Computed values

- MnFeCl4 (manganese iron chloride) (#12): rev-vdW-DF2+U maximum local spin moment 4.611 μB
- Sn3SeTe2 (C2/m), (010) surface, 13.1 Å film: TPSS (remark: doubtful: it includes the strain energy of another functional's geometry) surface formation energy 0.24 J m⁻²
- tungsten mononitride (#186), (10-10) surface, 5.1 Å film: GGA-PBE surface formation energy 1.02 J m⁻²
- MnRh (Pm-3m), (110) surface, 8.5 Å film: GGA-PBEsol average nearest-neighbor distance 2.527 Å, z_max − z_min of the slab's atomic positions 6.459 Å, shortest interatomic distance 2.474 Å
- W2TaMoGe2Si6 (#107): MACE-MPA-0 (machine-learned potential) E_form -0.30 eV/atom
- NiAs-type nickel bismuthide (#194), Sb on the Bi site, 25% Sb: rev-vdW-DF2 mean density of states in a window of roughly ±0.4 eV centred on EF 0.621 states/eV per atom
- bismuth telluride (#166), sheet, 2 layers: DFT-LDA EA 4.72 eV [experiment: Bi2Te3 (R-3m): electron affinity 5.2 eV]
- MoSeTe (#160), sheet, 2 layers: r²SCAN+D3(BJ) (remark: doubtful) ionisation energy 5.68 eV
- Ti4Si3Ge (Pmmm), Nb substituting for Ti (site 1 of 2), 12.5% Nb: GGA-PBEsol a-axis length 3.596 Å, b-axis length 4.317 Å, c 7.561 Å, ⟨d⟩ from the doped site to its 12 NNs 2.789 Å, relative variation of the volume per atom 0.924 %
- CrSi2-type tantalum digermanide, (0001) surface, 17.9 Å film: GGA-PBEsol electron work function 4.44 eV
- strontium telluride, (110) film, about 9 Å thick, with Zn for the outermost Sr: GGA-PBEsol average nearest-neighbor distance 2.893 Å, distance between the outermost atomic planes 6.913 Å, separation between a replacement atom and the closest atom in the rest of the thin film 2.686 Å
- LaTiGe2 (lanthanum titanium germanide) (#63), (001) surface, 8.3 Å film: r2SCAN meta-GGA electron work function 3.39 eV
- In3GaSe4 (indium gallium selenide) (#156), neutral In-on-Ga antisite (site 2 of 2), 48-atom cell, from the pure elements: DFT-LDA (remark: doubtful: it includes the strain energy of another functional's geometry) formation enthalpy -0.10 eV
- WMoN2 (tungsten molybdenum nitride) (#156), O on the N site (site 4 of 4), 1 in 16: DFT-LDA mean density of states in a window of roughly ±0.4 eV centred on EF 0.412 states/eV per atom
- ReMoO6 (rhenium molybdenum oxide) (#99), neutral interstitial H, 32-atom cell: GGA-PBE mean density of states in a window of roughly ±0.4 eV centred on EF 0.196 states/eV per atom
- NaCl-type lanthanum monoselenide, (110) surface, 10.6 Å film: GGA-PBE electron work function 2.42 eV
- CdHgSSe (#160): DFT-LDA a-axis length 4.192 Å, c 20.56 Å
- C40 chromium disilicide (#180), (0001) surface, 6.4 Å film: PET-OMat-S (machine-learned potential) surface formation energy 1.74 J m⁻²
- YAlO3 (Pnma), (100) surface, 8.0 Å film: MACE-MPA-0 (machine-learned potential) surface formation energy 1.31 J m⁻²
- Ga3Al2As5 (gallium aluminum arsenide) (#160), (11-20) surface, 8.0 Å film: r2SCAN meta-GGA (remark: doubtful: it includes the strain energy of another functional's geometry) surface formation energy 0.76 J m⁻²
- CdTeMoO6 (#113), sheet, 2 layers: PBE+D3(BJ) energy of cleavage 0.53 J m⁻²
- Ti2CN (P4/mmm), neutral Ti vacancy (next to 4 C and 2 N), 32-atom cell, from the pure elements: GGA-PBE formation enthalpy 6.32 eV
- intermetallic PdAuSn8 (#5), neutral interstitial H, 30-atom cell, from the pure elements: SevenNet-0 (machine-learned potential) formation enthalpy 0.53 eV
- MoReS4 (Cm): PBE+D3(BJ) E_form -0.72 eV/atom